Calculated properties

## BaF₆Ni (R-3m), element: F
an NMR calculation (GIPAW in r2SCAN-L) results
¹⁹F shielding tensor span: 33 ppm